First-principles data

Formula; System; Theory; Remark; Vertical ionization energy from occupied level 4 (counted from the HOMO, degenerate levels as one) [eV]
gaseous P2; name: diphosphorus; G0W0@ωB97X-D3(BJ)//ωB97X-D3(BJ); not checked against measurements; 21.2
gaseous CS; name: carbon monosulfide; G0W0@ωB97X-D3(BJ)//ωB97X-D3(BJ); not checked against measurements; 25.9